Simulation summary

GGA-PBEsol predicts that As1 La1 O4 (I4_1/amd) has a PBEsol temperature derivative of pressure at constant volume and 300 K of 1.21 MPa/K.
r²SCAN+rVV10 gives Cs1 Sc1 Se2 (R-3m) an E_f of -1.9 eV per atom.
r²SCAN gives Ca2 Cu2 Ga1 (Immm) a crystal density of 4.49 g/cm³, an energy relative to competing phases of -12 meV atom⁻¹, a cohesive energy per atom of 3.26 eV per atom and a total density of states (TDOS) at EF of 0.419 per eV per atom.
r²SCAN+U predicts that Ag1 Br6 Mn1 Sb1 (Pnn2) has a V/N of 30 Å³ per atom.
r²SCAN predicts that F6 Mn1 Pb1 (Fm-3m) has a net magnetic moment μ of 0.0 μB/atom.
r²SCAN+rVV10 predicts that NaFeP (P4/nmm) has a crystal density of 3.62 g/cm³, an energy relative to competing phases of -44 meV atom⁻¹ and a cohesive energy per atom of 3.67 eV per atom.
GGA-PBE predicts that Al4 Ta1 Ti3 (I4/mmm) has an E_f of -0.4 eV per atom.
r²SCAN predicts that P1 Ru2 Si1 (Pmc2_1) has an incompressibility of 228 GPa.
r²SCAN predicts that Lu2 Mg17 (R-3m) has a V/N of 24 Å³ per atom.
r²SCAN gives B3 CaO an E_f of -3.0 eV per atom. As measured, CaO (Fm-3m) has a formation enthalpy of -635.09 kJ/mol.
HSE gives Ag2 Mg1 S4 Sn1 (P-42m) a theoretical energy gap of 1.6 eV.
r²SCAN gives Ba1 Ca2 Sr1 (P4mm) a net magnetic moment μ of 0.0 μB/atom.
GGA-PBE predicts that La3AlC (Pm-3m) has an E_f of -0.2 eV per atom.
r²SCAN gives ErPd2Pb Heusler compound (remark: the crystal is unstable) an energy release (−ΔE) on reactive uptake of O2 of 11.20 eV per molecule.
HSE gives Ca2 Cd1 Sb2 (Pnma) a theoretical energy gap of 0.8 eV.
r²SCAN gives O3 Sb1 Tl1 (R-3) a crystal density of 6.79 g/cm³, an energy relative to competing phases of -101 meV atom⁻¹ and a cohesive energy per atom of 4.03 eV per atom.
HSE predicts that Be1 N2 Si1 (Pmc2_1) has a theoretical Eg^dir of 5.77 eV.
HSE predicts that Ag2 Na1 P1 S4 (I-42m) has a net magnetic moment μ of 0.0 μB/atom.
r²SCAN+D4 gives Cl3 H4 N1 Se2 (P-1) a crystal density of 2.55 g/cm³ and an energy relative to competing phases of 31 meV atom⁻¹.
HSE predicts that F5 Hf1 Tl1 (Amm2) has a theoretical Eg^dir of 3.87 eV.
r²SCAN gives Be2 Co1 Ni1 (P4/mmm) a shear modulus of 138.7 GPa and a Young's modulus of 341 GPa.
HSE gives As1 Ca1 Cu1 (P6_3/mmc) a V/N of 20 Å³ per atom.
r²SCAN gives K2TcO4 (I4/mmm) a net magnetic moment μ of 0.0 μB/atom.
HSE gives Hf1 O3 Ra1 (Pm-3m) a theoretical Eg^dir of 5.25 eV, a crystal density of 10.05 g/cm³ and an energy relative to competing phases of -51 meV atom⁻¹.
r²SCAN gives Cs2 F6 Ga1 Rb1 (Fm-3m) an E_f of -3.1 eV per atom.
r²SCAN+rVV10 predicts that I1 Lu1 Te1 (R3m) has an E_f of -1.5 eV per atom.
LDA predicts that Al1 K1 O8 Si3 (P3) (compare: structure) has a V0 (LDA) of 13.89 Å³ per atom and a LDA formation energy of -3.100 eV per atom. In experiments on Al1 K1 O8 Si3 (sanidine, C2/m), the formation enthalpy is -3965.6 kJ/mol (298.15 K).
r²SCAN gives Au2 In3 Sb1 (Pn-3m) a V/N of 24 Å³ per atom.
r²SCAN+U predicts that Ruddlesden–Popper SrGd2Fe2O7 (P4_2/mnm) has a theoretical Eg^dir of 2.94 eV.
r²SCAN predicts that FeIr2B (Pnma) (remark: the magnetic order is undecided) has a maximum on-site magnetic moment of 2.98 μ_B, a magnetisation μ0M of 0.00 T, an abs((N_↑ − N_↓)/(N_↑ + N_↓)) at EF of 0.0 % and a FM stabilisation energy against the most favourable competing order of -1 meV per magnetic atom.
r²SCAN+U gives Cl4 Mn1 Sr1 (P2/c) a crystal density of 3.07 g/cm³ and an energy relative to competing phases of 24 meV atom⁻¹.
r²SCAN fit to orders predicts that Ag1 As3 Li4 Mn2 (Imm2) (transition: Curie) has a Curie-Weiss temperature from energy mapping of -2220 K and a spin-wave bandwidth (total-energy mapping method) of 152 meV.